DFT results

[r2SCAN+rVV10+SOC] Al₃GaP₃Sb (space group Amm2): E_form = -0.51 eV/atom
[HSE06] BaPdTe (space group I4₁md) (remark: doubtful: it includes the strain energy of another functional's geometry): E_form = -1.46 eV/atom
[vdW-DF3-opt2] Ba₂ZnAsSb (space group Cmc2₁) (remark: doubtful: it includes the strain energy of another functional's geometry): E_form = -0.91 eV/atom
[r2SCAN] Ca2LaYIr2Zn2 (space group C2): E_form = -0.54 eV/atom
[PET-OMat-S (machine-learned potential)] Ba₂Pt₂Al (space group R-3m): E_form = -0.77 eV/atom
[r2SCAN] zeta-V₄C₃: E_form = -0.63 eV/atom
[r2SCAN-L] V₃Te (space group Pm-3n): E_form = -0.11 eV/atom
[PBEsol] Hf3Mn2Fe (space group P4/mmm): E_form = -0.21 eV/atom
[PBEsol] WMoIrAg (space group Pmm2): E_form = 0.15 eV/atom
[optPBE-vdW] La₆SeSO₆ (space group R3) (remark: doubtful: it includes the strain energy of another functional's geometry): E_form = -3.25 eV/atom
[r2SCAN+SOC] Ti₄Ru₅Al (space group P4/mmm): E_form = -0.86 eV/atom
[PET-OMAD-S (machine-learned potential)] YTlSeTe (space group P-6m2): E_form = -1.19 eV/atom